Simulation summary

Crystal & Symmetry & System & Functional & Remark & Result & lab value \\
\hline
TiMoS2Se2 & Pm & I substituting for S (site 3 of 4), 12.5% I & r2SCAN & - & mean density of states in a window of roughly ±0.4 eV centred on EF 0.421 states/eV per atom & - \\
La2PtPdP2 & P-6m2, No. 187 & - & vdW-DF3-opt1 & - & mean density of states in a window of roughly ±0.4 eV centred on EF 0.391 states/eV per atom & - \\
NbIrNiZn & I-4m2, No. 119 & - & HSE03 & doubtful: the average over energy may be far from the value at the Fermi level itself, and can even change the other way & mean density of states in a window of roughly ±0.4 eV centred on EF 0.353 states/eV per atom & - \\
ordered Mg0.25Zn0.75Pd & P4/mmm, No. 123 & lead-on-magnesium substitution, 12.5% Pb & mBEEF & - & mean density of states in a window of roughly ±0.4 eV centred on EF 0.235 states/eV per atom & - \\
Ba8Mg & I4/mmm, No. 139 & neutral barium-site vacancy (next to 12 Ba and 2 Mg), 27-atom cell & r2SCAN & - & mean density of states in a window of roughly ±0.4 eV centred on EF 1.432 states/eV per atom & - \\
Sr2CaPt6PdB2 & P-1, No. 2 & neutral platinum-site vacancy, 36-atom cell & r2SCAN & - & mean density of states in a window of roughly ±0.4 eV centred on EF 0.242 states/eV per atom & - \\
ZrTiPdIn & P4mm, No. 99 & neutral zirconium antisite on the indium site, 32-atom cell & HSE06 & - & mean density of states in a window of roughly ±0.4 eV centred on EF 0.806 states/eV per atom & - \\
NbCo4Au & F-43m & neutral Au-on-Nb antisite, 24-atom cell & PBEsol & - & mean density of states in a window of roughly ±0.4 eV centred on EF 1.320 states/eV per atom; spin polarization near the Fermi level -53.97 %; total spin moment ms of the cell 19.63 Bohr magnetons; maximum local spin moment 1.384 Bohr magnetons & - \\
V2PdCu & P4/mmm & neutral Cu vacancy, 32-atom cell & HSE06 & - & mean density of states in a window of roughly ±0.4 eV centred on EF 0.659 states/eV per atom & - \\
VPdTe4 & - & isolated sheet & PBEsol & - & mean density of states in a window of roughly ±0.4 eV centred on EF 0.666 states/eV per atom; spin polarization near the Fermi level 15.77 %; maximum local spin moment 0.503 Bohr magnetons & - \\
CrPt5 & Amm2, No. 38 & molybdenum-on-chromium substitution, 1 in 6 & HSE06 & - & mean density of states in a window of roughly ±0.4 eV centred on EF 0.770 states/eV per atom; spin polarization near the Fermi level 6.15 %; total spin moment ms of the cell 2.899 Bohr magnetons; maximum local spin moment 3.370 Bohr magnetons & - \\
Ba2Pt3PdZn4 & P-4m2, No. 115 & neutral zinc antisite on the platinum site (4-fold site), 30-atom cell & OFR2 & - & mean density of states in a window of roughly ±0.4 eV centred on EF 0.364 states/eV per atom & - \\
P-Ti3AlC & - & arsenic-on-aluminum substitution, 14.3% As & r2SCAN & - & mean density of states in a window of roughly ±0.4 eV centred on EF 0.731 states/eV per atom & - \\
CaPt3P & I4mm, No. 107 & neutral calcium self-interstitial, 25-atom cell & TM & - & mean density of states in a window of roughly ±0.4 eV centred on EF 0.378 states/eV per atom & - \\
Mg3ZrAu2 & Pmc21 & neutral Mg vacancy (next to 5 Au and 8 Mg), 24-atom cell & HSE06 & - & mean density of states in a window of roughly ±0.4 eV centred on EF 0.426 states/eV per atom & - \\
CaGa3Al & I4mm, No. 107 & neutral gallium antisite on the aluminum site, 25-atom cell & r2SCAN & - & mean density of states in a window of roughly ±0.4 eV centred on EF 0.204 states/eV per atom & - \\
Y3AlC3 & Pmma & - & HSE06 & - & mean density of states in a window of roughly ±0.4 eV centred on EF 0.247 states/eV per atom & - \\
Au6In & P4/mmm, No. 123 & - & r2SCAN & doubtful: the k-mesh, or the interpolation on it, may be too coarse & mean density of states in a window of roughly ±0.4 eV centred on EF 0.314 states/eV per atom & - \\
Sr3Zn8Ga3 & C2/m, No. 12 & neutral boron interstitial, 28-atom cell & HSE06 & - & mean density of states in a window of roughly ±0.4 eV centred on EF 0.333 states/eV per atom & - \\
HfZrNbN3 & P-6m2, No. 187 & - & PBEsol & - & mean density of states in a window of roughly ±0.4 eV centred on EF 0.254 states/eV per atom & - \\
rhombohedral V2O3 & - & - & rSCAN & - & mean density of states in a window of roughly ±0.4 eV centred on EF 0.502 states/eV per atom; spin polarization near the Fermi level 99.13 %; maximum local spin moment 1.893 Bohr magnetons & ordered moment 1.2 μB (for V) \\
ordered Sn0.5Ge0.25Si0.25 & P63mc, No. 186 & bismuth-on-tin substitution (next to 1 Ge and 3 Sn), 1 in 16 & BLYP & - & mean density of states in a window of roughly ±0.4 eV centred on EF 0.259 states/eV per atom & - \\
La2PdCu3Ge4 & P-4m2, No. 115 & neutral germanium antisite on the copper site (5-fold site), 30-atom cell & BEEF-vdW & - & mean density of states in a window of roughly ±0.4 eV centred on EF 0.405 states/eV per atom & - \\
V3W & Fm-3m, No. 225 & neutral tungsten-site vacancy, 32-atom cell & r²SCAN+SOC & - & mean density of states in a window of roughly ±0.4 eV centred on EF 1.294 states/eV per atom & - \\
Sc2AsTe & P63/mmc & neutral As interstitial, 32-atom cell & r²SCAN+D3(BJ)-ATM & doubtful: the average over energy may be far from the value at the Fermi level itself, and can even change the other way & mean density of states in a window of roughly ±0.4 eV centred on EF 0.451 states/eV per atom & - \\
B2 CoGa & Pm-3m & Au substituting for Co, 1 in 16 & r²SCAN+rVV10 & - & mean density of states in a window of roughly ±0.4 eV centred on EF 0.451 states/eV per atom; spin polarization near the Fermi level 10.39 %; total spin moment ms of the cell 8.954 Bohr magnetons; maximum local spin moment 0.848 Bohr magnetons & - \\
Sc3ZrO & Pm-3m, No. 221 & neutral zirconium-site vacancy, 40-atom cell & HSE06 & - & mean density of states in a window of roughly ±0.4 eV centred on EF 0.982 states/eV per atom & - \\
MoNiB2 & Pnma, No. 62 & - & PBEsol & - & mean density of states in a window of roughly ±0.4 eV centred on EF 0.283 states/eV per atom; modulus of rigidity (Hill average) 161.8 GPa; Hill Young's modulus EH 407.8 GPa; Poisson's ratio from the Hill-averaged bulk and shear moduli 0.260; polycrystalline longitudinal sound velocity 7.889 km s⁻¹; speed of sound (shear waves, polycrystal) 4.493 km s⁻¹ & - \\
Ni12Sn3Bi & P4/mmm, No. 123 & zinc-on-nickel substitution (site 3 of 5), 8.33% Zn & r²SCAN+rVV10 & - & mean density of states in a window of roughly ±0.4 eV centred on EF 0.668 states/eV per atom & - \\
Fe2Pd & Fd-3m & neutral Fe-on-Pd antisite, 24-atom cell & rMS-RPBEl & - & mean density of states in a window of roughly ±0.4 eV centred on EF 0.734 states/eV per atom; spin polarization near the Fermi level -34.75 %; total spin moment ms of the cell 48.53 Bohr magnetons; maximum local spin moment 3.031 Bohr magnetons & - \\
MoSi3C4 & Pmm2 & neutral Si vacancy (site 2 of 2), 32-atom cell & GFN1-xTB (tight binding) & - & mean density of states in a window of roughly ±0.4 eV centred on EF 0.482 states/eV per atom & - \\
Ti2NiAl & P4/mmm, No. 123 & neutral hydrogen interstitial, 32-atom cell & HSEsol & - & mean density of states in a window of roughly ±0.4 eV centred on EF 0.711 states/eV per atom & - \\